TaAs2(20-1) [C2/m] on top of CoSi2(111) [Fm-3m]
functional: r2SCAN+rVV10
work of separation: 1.88 J/m²
shortest distance across: 2.36 Å
contact potential: 0.239 eV